First-principles data

Within LAK on r²SCAN geometries, a Ga atom (bonded to 5 O; 3.71 Å from the defect) at an O vacancy (charge +2; the missing O was bonded to 1 Ga and 3 Zn; nearest metals Ga at 2.3 Å, Zn at 2.6 Å, Zn at 3.1 Å, Zn at 3.5 Å and Ga at 3.6 Å) in amorphous InGaZnO4 of low density (5.53 g/cm³) (remark: such values missed their lab check; a learned potential made the glass) is found to have a ⁷¹Ga NMR quadrupolar coupling parameter C_Q of -11.2 MHz.